Calculated properties

We ran GGA-PBE on Y4Sb2Te3 (P-43m, cubic) and found that its atomic volume is 41.1 Å^3/atom.